DFT results

At the PBE0-D3(BJ) on r2SCAN+rVV10 geometries level, the reaction Si-O + H2 → Si-H + H-O of one molecule with one Si-O bond in organosilica glass (SiCOH) with equimolar CH3 and Si (model composition Si22C22O33H66) (one bond selected for low ETS, r = 1.63 Å, θ(Si–O–Si) = 132°, nearest neighbors of attacked Si: 3 O and 1 C, of leaving O: 2 Si) (remark: not checked against measurements; the glass is a bond-switching model) shows an initial-state energy (molecule next to the bond) referenced to the free gas and the bare glass of -0.12 eV.
At the r2SCAN meta-GGA level, the fluorine-on-oxygen substitutional defect in amorphous indium-gallium-zinc oxide (In:Ga:Zn molar ratio of 2:1:1) (at the oxygen site bound to zinc at 1.91 and 1.95 Å and to indium at 2.18 and 2.28 Å prior to defect formation) (remark: a learned potential made the glass; not checked against measurements; one site in one model; in a larger cell the conduction band may take its electrons; includes a lasting rearrangement of the glass) shows a (+1/-1) transition level below the conduction band of -1.25 eV.
At the PBEsol + Boltzmann transport with a constant mean free path level, HgCd2 (I4/mmm) (r2SCAN structure) (remark: the same calculation in r2SCAN missed its lab check; the mean Hall coefficient's sign depends on the scattering that is assumed) shows an ordinary Hall effect (OHE) coefficient in a weak a-axis magnetic field at 295 K (negative for electrons) of 0.670 ×10⁻¹⁰ m³/C, an initial slope dρ_H/dB of the ordinary Hall resistivity at 295 K for B ∥ c (negative if electron-like) of -0.244 ×10⁻¹⁰ m³/C and a directionally averaged low-field Hall coefficient R0 at T = 295 K of 0.365 ×10⁻¹⁰ m³/C.
At the HSE06-D3(BJ)//r2SCAN+rVV10 level, the reaction Mo(CO)5* + H2 → Mo(CO)4(H2)* + CO on amorphous WO3 with 4.1 OH per nm² (a model of tungsten's native oxide), carrying the product of Mo(CO)6 → Mo(CO)5* + CO (1.46 nm² cell) (remark: not checked against measurements; one patch of a glass that a learned potential made; the ligand could probably leave far faster unaided; the precursor's own reaction is doubtful; the reference surface relaxed to a lower form; the saddle may be that of another motion) shows a ΔETS (vs. separated reactants) of 1.07 eV.
At the r2SCAN+rVV10 level, Pbcn-phase Hf0.5Zr0.5O2 with Mn substituting 3.12% of the cations, compensated by O vacancies at 1.56% of O sites (0 GPa, Zr16Hf15MnO63 quasirandom supercell, single configuration) (remark: not checked against measurements) shows an E − E_Pca2_1 of 102.9 meV per formula unit.
At the transition-state theory on rev-vdW-DF2//r2SCAN+rVV10 level, the reaction [C2H3O2]* + Hf(NMe2)4 → NMe2* + [C2H3O2]Hf(NMe2)3* (Hf(NMe2)4 = tetrakis(dimethylamido)hafnium) at a full inhibitor layer of acetic acid (bound by AcOH → C2H3O2* + ½ H2; 7.6 per nm²) on bare Ru(0001) surface (1.57 nm² surface unit cell, gas-phase pressure of 10 Pa) (remark: not checked against measurements; from a constrained structure, not a true saddle; its electronic state is in doubt; with estimated vibrations) shows a log10(k/s⁻¹) from the adsorbed state at 250 °C of -40.7.
At the rev-vdW-DF2 level, Mo(111) slab with a NH3 adsorbate layer (simulation cell of 1.2 nm² in the surface plane) shows a work function at a coverage of 7.5 per nm² of 2.29 eV, a mean atoms-in-molecules (Bader) net charge per adsorbate at 7.5 per square nanometre of -0.12 e, a work function at a coverage of 9.2 per nm² of 2.35 eV and a mean atoms-in-molecules (Bader) net charge per adsorbate at 9.2 per square nanometre of -0.12 e.
According to PBEsol ΔSCF on r2SCAN+rVV10 geometries, a surface Hf atom (bonded to 6 O, and to F of the adsorbate; 0.9 Å below the adsorbate-free surface's top heavy atom; one of 3 alike) beside reacted F2 (split into 2 × F (on Hf)) on clean (-111) face of HfO2 in the monoclinic phase (at a coverage of 0.76/nm²) (remark: its lab check passed, but had no case like this; its calibration, in a metal, may not carry over; other products may be lower; less sure for a transition metal in a compound) has a binding energy Eb of the hafnium 4f7/2 level with respect to the vacuum level of the surface without adsorbates (calibrated to one measured line) of 21.25 eV.
At the RPBE//r2SCAN+rVV10 level, the etch step *TiF2 + *F → TiF3(g) (the Ti is an adatom, and takes F from the terrace) on Ti(0001) whose terrace holds 0.8 F atoms per nm² (lateral cell area of 1.19 nm²) (remark: not checked against measurements; its electronic state is in doubt; r2SCAN+rVV10's magnetism here may be an artefact) shows a ΔE_rxn before desorption of the products of 0.53 eV.
At the r2SCAN meta-GGA level, an O atom (bonded to 2 In, 1 Ga and 1 Zn; 3.24 Å from the defect) at interstitial H (charge +1; as a hydroxyl; nearest metals Ga at 2.3 Å, Zn at 2.5 Å, Zn at 2.9 Å, In at 3.0 Å and In at 3.1 Å) in a-In–Ga–Zn–O with cation ratio In:Ga:Zn = 2:2:1 (remark: such values missed their lab check; a learned potential made the glass) shows a C_Q(¹⁷O) of 1.39 MHz and an electric-field-gradient (EFG) asymmetry η of 0.38.
At the RPBE-D3//r2SCAN+rVV10 level, InMe3 adsorbed on bare α-MoO3(010) (coverage 0.77 per nm², reacted: split into InC2H6 (on O) and CH3 (on O), 1 In-C bond opened) (remark: not checked against measurements; electrons probably enter the slab's conduction band, so it's sensitive to the cell and method; other products may be lower) shows a ΔE_ads, reactive, from the gas phase (exothermic < 0) of -1.42 eV.
At the r2SCAN with HSE06 band edges level, a Ba-on-Ti substitution in rutile (titania) (remark: the host's gap is unsure; the carriers probably lie mostly on the host's atoms) shows a (0/-2) transition level above the valence band of 1.17 eV and a (0/-2) transition level below the conduction band of 2.21 eV.